1. Ag₃Br₂I (I4/mmm): PBE+D3 (remark: doubtful: it includes the strain energy of another functional's geometry) formation energy from the elements -0.47 eV per atom
2. Pt3TeSe5 (P3m1), Ga substituting for Pt (site 2 of 3), 1 in 12: r2SCAN+D3(BJ) substitution energy E_sub -0.45 eV
3. BeGePAs (R3m): GGA-PBEsol N(E) within ~0.4 eV of E_F 0.101 states/eV per atom
4. calcium acetylide-II(010) surface (C2/c), 4.1 Å film: GGA-PBE calculated E_gap 3.38 eV
5. OsRuP4 (P21/c): HSE03 calculated E_gap 1.21 eV
6. BiSbSeTe₂ (C2/m), sheet, 1 layer: r2SCAN+D3(BJ) cleavage energy 0.32 J/m²
7. KCsGeF₆ (P3m1): GGA-PBEsol (remark: doubtful) hole effective mass (harmonic mean over directions) 4.412 m₀
8. beta-silicon nitride, O dopant on a N site (ON) (site 1 of 2), 1 in 16: GGA-PBEsol doped-site bond distance d_avg, averaged over the 3 nearest neighbours 1.807 Å, relative change in mean atomic volume 0.843 %
9. CuAl(112̄0) surface (R3̄m), 5.6 Å film: GGA-PBE specific surface energy 1.13 J/m²
10. MnP-type palladium monogermanide(010) surface (Pnma), 3.6 Å film: optB88-vdW vacuum work function 4.90 eV
11. h-magnesia(101̄0) surface (P6₃/mmc), 15.1 Å film: GGA-PBEsol valence band maximum below the vacuum level 5.26 eV; vs experiment: MgO (Fm-3m): ionisation energy 6.7 eV (MIES)
12. wurtzite indium(III) antimonide(101̄0) surface, 8.0 Å film: SevenNet-0 (machine-learned potential) specific surface energy 0.29 J/m²
13. LiAlS2 (R3m): PBE+D3(BJ) (remark: doubtful) hole effective mass (harmonic mean over directions) 0.899 m₀
14. trirutile magnesium antimonate, neutral Mg vacancy defect (VMg), 36-atom cell: r²SCAN (remark: doubtful: the moment doesn't fit the electron count, so bands are partly filled on this k-mesh) total spin moment per cell 1.108 Bohr magnetons, largest single-site spin moment (m_max) 0.429 Bohr magnetons
15. NbTaLi₂O₆ (R3), neutral Ta vacancy defect (VTa), 40-atom cell, from the pure elements: RPBE (remark: doubtful: it includes the strain energy of another functional's geometry) E_f 16.87 eV
16. Nb₄KO₅F (P4/mmm), B dopant on an O site (BO) (4-fold site), 1 in 15: GGA-PBEsol substitution energy E_sub 7.45 eV